{"formula": "Nb7Sb", "sg": "#123", "xc": "GGA-PBE", "mass per unit volume [g cm⁻³]": 8.63, "crystal binding energy relative to isolated atoms [eV per atom]": 6.50, "D(EF) [per eV per atom]": 0.96}
{"formula": "SnSe", "sg": "#63", "experimental value": "SnSe (Pnma): cohesive energy = 619 kJ/mol (heats of formation); SnSe (orthorhombic distorted rock salt, Pnma): density = 6.18 g/cm³ (300 K)", "xc": "GGA-PBE", "mass per unit volume [g cm⁻³]": 5.91, "energy above the convex hull of competing phases [meV/atom]": 12, "crystal binding energy relative to isolated atoms [eV per atom]": 3.32}
{"formula": "KHBOF3", "sg": "#4", "xc": "r²SCAN+rVV10", "mass per unit volume [g cm⁻³]": 2.50, "energy above the convex hull of competing phases [meV/atom]": 24, "crystal binding energy relative to isolated atoms [eV per atom]": 4.85}
{"formula": "TiBrCl2", "sg": "Cmcm", "xc": "r²SCAN+U+rVV10", "mass per unit volume [g cm⁻³]": 3.16, "energy above the convex hull of competing phases [meV/atom]": 29}
{"formula": "Sr2AlSbO6", "sg": "Fm-3m", "xc": "r²SCAN", "mass per unit volume [g cm⁻³]": 5.94, "energy above the convex hull of competing phases [meV/atom]": -41, "crystal binding energy relative to isolated atoms [eV per atom]": 5.46}
{"formula": "rock-salt RhH", "case": "treated as non-magnetic", "xc": "GGA-PBE", "mass per unit volume [g cm⁻³]": 10.48, "crystal binding energy relative to isolated atoms [eV per atom]": 3.94, "D(EF) [per eV per atom]": 1.30}
{"formula": "Rb2LiCuS2", "sg": "P-4m2", "xc": "r²SCAN", "mass per unit volume [g cm⁻³]": 3.74, "energy above the convex hull of competing phases [meV/atom]": 74, "crystal binding energy relative to isolated atoms [eV per atom]": 3.20}
{"formula": "ordered LiI0.5Cl0.5", "sg": "#156", "xc": "r²SCAN", "mass per unit volume [g cm⁻³]": 2.76, "energy above the convex hull of competing phases [meV/atom]": 39, "crystal binding energy relative to isolated atoms [eV per atom]": 3.12}
{"formula": "Fe2CrBr6", "sg": "Pnnm", "xc": "r²SCAN+U+rVV10", "mass per unit volume [g cm⁻³]": 4.68, "energy above the convex hull of competing phases [meV/atom]": 51}
{"formula": "TcMnSr2O6", "sg": "#87", "xc": "r²SCAN+U", "mass per unit volume [g cm⁻³]": 5.82, "D(EF) [per eV per atom]": 0.369}
{"formula": "Fe5Ti4Sb4", "sg": "#215", "xc": "GGA-PBE", "mass per unit volume [g cm⁻³]": 7.57, "energy above the convex hull of competing phases [meV/atom]": -11, "crystal binding energy relative to isolated atoms [eV per atom]": 4.69, "D(EF) [per eV per atom]": 0.95}
{"formula": "YLaS2", "sg": "#166", "xc": "GGA-PBE", "mass per unit volume [g cm⁻³]": 5.23, "energy above the convex hull of competing phases [meV/atom]": -5, "crystal binding energy relative to isolated atoms [eV per atom]": 5.74, "D(EF) [per eV per atom]": 0.52}
{"formula": "Bi3O4HF2", "sg": "#1", "case": "treated as non-magnetic", "xc": "r²SCAN", "mass per unit volume [g cm⁻³]": 7.04, "crystal binding energy relative to isolated atoms [eV per atom]": 3.79}
{"formula": "BeF2", "sg": "#82", "experimental value": "BeF2 (amorphous, glass): density = 1.99 g/cm³", "xc": "GGA-PBEsol", "mass per unit volume [g cm⁻³]": 1.36}
{"formula": "VFeO4", "sg": "#74", "experimental value": "VFeO4 (P-1): density = 3.68 g/cm³", "xc": "r²SCAN+U", "mass per unit volume [g cm⁻³]": 4.52}
{"formula": "LiBO2", "sg": "#166", "experimental value": "LiBO2 (phase not stated): density = 2.18 g/cm³ (298 K, monoclinic)", "xc": "r²SCAN", "mass per unit volume [g cm⁻³]": 3.39, "energy above the convex hull of competing phases [meV/atom]": 768, "crystal binding energy relative to isolated atoms [eV per atom]": 5.16}